DFT results

compound, space group, system, method, result, experiment
orthorhombic Ru2O2(SO4), "Pnma, no. 62", -, r2SCAN+rVV10, calculated density 5.42 g/cc; energy above the lowest-energy combination of other phases 239 meV per atom; cohesion energy 4.72 eV per atom, -
KMnO2, Cmcm, -, r2SCAN+U, shear modulus 20 GPa; elastic modulus (E) 51 GPa, -
Lu2HgSiO6, P21/c, -, r2SCAN+rVV10, V/N 12.8 Å³/atom, -
rhombohedral Sr2Ti2AsF5, "R-3m, no. 166", -, r2SCAN+U, theoretical energy gap 0.93 eV, -
monoclinic KNaHgGe, "P2_1/m, no. 11", -, r2SCAN+rVV10, calculated density 4.82 g/cc; energy above the lowest-energy combination of other phases 70 meV per atom; cohesion energy 1.91 eV per atom; electronic DOS g(EF) 0.05 per eV per atom, -
Au2HgAs2, Cmcm, -, hybrid DFT (HSE06), theoretical energy gap 0.60 eV, -
monoclinic BaGa2GeSiO8, "C2/c, no. 15", treated as non-magnetic, DFT (r2SCAN), V/N 15.3 Å³/atom, -
tetragonal Ba4Mn2TiSnO11, "P4_2/mmc, no. 131", -, DFT (r2SCAN), shear modulus 82 GPa; elastic modulus (E) 207 GPa, -
orthorhombic Sc6Ni3P4S2, "Cmcm, no. 63", -, "r2SCAN, harmonic", "softest optical mode frequency at the Γ point (r2SCAN, negative for an unstable mode) 47 1/cm; r2SCAN maximum zone-center phonon frequency without the nonanalytic correction 432 1/cm; min. cell-doubling phonon freq. (r2SCAN, imaginary as negative) 46 1/cm; phonon ω_min (r2SCAN, negative if imaginary, else 0) 0 1/cm; phonon cutoff frequency from r2SCAN 445 1/cm; avg. phonon freq. (DFT, r2SCAN) 234 1/cm", -
monoclinic TiGe3, "P2_1/m, no. 11", -, DFT (r2SCAN), heat of formation -0.26 eV per atom, -
2H-WTe2(0001), -, -, r2SCAN+rVV10, surface energy 0.20 J m⁻², -
tetragonal CoNi6Ga(113), "P4/mmm, no. 123", -, DFT (r2SCAN), work function Φ 4.72 eV, -
cubic NiNb2N4, "Fd-3m, no. 227", -, DFT (r2SCAN), heat of formation -0.62 eV per atom, -
orthorhombic BaCo2O3, "Cmc2_1, no. 36", -, r2SCAN+U, incompressibility 95 GPa, -
Ti2VGa, Cmcm, (010) surface, DFT (r2SCAN), surface energy 1.99 J m⁻², -
tetragonal SrW5Si3, "I4/mmm, no. 139", -, DFT (r2SCAN), heat of formation -0.07 eV per atom, -
WC-type VN, "P-6m2, no. 187", -, derived from r2SCAN and from the RPA on formation and cohesion (on r2SCAN's orbitals), absolute difference between the RPA and DFT formation energies 0.18 eV per atom, -
Sr3La2Sb4, Pc, -, DFT (r2SCAN), V/N 35.5 Å³/atom, -
fluorite-type CoSi2, Fm-3m, -, DFT (r2SCAN), heat of formation -0.40 eV per atom, formation enthalpy -24.6 kcal/mol (298 K)
orthorhombic CaMgRh2O5, "Pnma, no. 62", -, DFT (r2SCAN), V/N 10.7 Å³/atom, -
trigonal Ba2Mg3ZnP4(02-21), "P-3m1, no. 164", -, DFT (r2SCAN), surface energy 0.48 J m⁻², -
MgMn2MoO6, Pna21, -, r2SCAN+U, energy above the lowest-energy combination of other phases 29 meV per atom, -
Ni2Pd3, P4/nmm, (001) surface, DFT-PBEsol, surface energy 1.81 J m⁻², -
monoclinic Mg3VO4, "P2/c, no. 13", -, DFT (r2SCAN), maximum local magnetic moment 2.07 μB; Js 0.00 T; energy gain of the FM state over the most stable alternative spin configuration -422 meV per magnetic atom, -